Experimentally, Ge (Fd-3m) has a microindentation hardness of 800 kgf/mm² (single crystal), a longitudinal speed of sound of 5400 m/s (low frequency) and a transverse speed of sound of 3.1 km/s (293 K). Experimentally, Ge (cubic, Fd-3m) has a Poisson's ratio of 0.278. Experimentally, Ge (phase not stated) has a Debye temperature of 374 K (listed as high-temperature value). We ran PET-OMAD-S (machine-learned potential) on lonsdaleite Ge and found that its elastic stiffness c44 is 37.02 GPa, its Poisson's ratio (Hill) is 0.218, its empirical Vickers hardness estimate is 6.322 GPa, its longitudinal wave velocity of the polycrystalline aggregate is 4.683 km s⁻¹, its polycrystalline transverse sound velocity is 2.811 km s⁻¹ and its Debye temperature (elastic) is 326.7 K.